Simulation summary

crystal, space group, system, method, result
La4ThTi2O12, C2/m, NSP calculation, r2SCAN, D_calc 6.31 g/cm3; cohesive energy 7.14 eV atom⁻¹
LaZrTa3O11, P6_322, -, r2SCAN+rVV10, D_calc 7.35 g/cm3; energy above the convex hull of competing phases 14 meV per atom; cohesive energy 7.59 eV atom⁻¹
SrPb2(BO3)2, P-3, -, r2SCAN+rVV10, D_calc 5.54 g/cm3; energy above the convex hull of competing phases 33 meV per atom; cohesive energy 5.73 eV atom⁻¹
Sc2Mg4Co, I4/mmm, -, r2SCAN, D_calc 2.81 g/cm3; energy above the convex hull of competing phases 8 meV per atom; cohesive energy 2.93 eV atom⁻¹; electronic density of states at the Fermi level N(EF) 0.36 per eV per atom
Tl2HfBr6, R-3, -, r2SCAN+rVV10, D_calc 6.25 g/cm3; energy above the convex hull of competing phases -61 meV per atom; cohesive energy 3.61 eV atom⁻¹
Sc2Zr3N4, Immm, -, r2SCAN, D_calc 5.89 g/cm3; energy above the convex hull of competing phases 48 meV per atom; cohesive energy 6.76 eV atom⁻¹; electronic density of states at the Fermi level N(EF) 0.25 per eV per atom
ordered Hg0.25Zn0.75Se, P-43m, -, r2SCAN+rVV10, D_calc 6.17 g/cm3; energy above the convex hull of competing phases 20 meV per atom; cohesive energy 2.72 eV atom⁻¹
ordered AlTe0.5Se0.5, P-6m2, -, r2SCAN+rVV10, D_calc 3.86 g/cm3; energy above the convex hull of competing phases 49 meV per atom; cohesive energy 3.77 eV atom⁻¹